The reaction O-H* + Y(MeCp)3 → O-Y(MeCp)2* + MeCpH (Y(MeCp)3 = tris(methylcyclopentadienyl)yttrium) at a full inhibitor layer of aniline (bound by aniline + OH* → C6H6N* + H2O; 4.2 per nm²) on amorphous HfO2 with 6.7 OH per nm² (1.19 nm² cell, gas at 10 Pa) was studied in transition-state theory on optB88-vdW//r2SCAN+rVV10 (remark: not checked against measurements; a surface atom is drawn up, over an unknown barrier; from a constrained structure, not a true saddle; one patch of a glass that a learned potential made; with estimated vibrations), where its Arrhenius activation energy of the reaction from the adsorbed state at 250 °C equals 3.06 eV, its common logarithm of the forward reaction rate coefficient (per second, from the adsorbed state) at 250 °C equals -18.4 and its log10 of the reactive sticking coefficient at 250 °C equals -27.1.